At the DFT-PBEsol level, orthorhombic YScInN3 (Imm2, #44) shows a theoretical bandgap energy of 1.1 eV. According to DFT-PBEsol, tetragonal In2TeSe (P4/mmm, #123) (at a pressure of 1.5 GPa) has a V/N of 24 Å³/atom.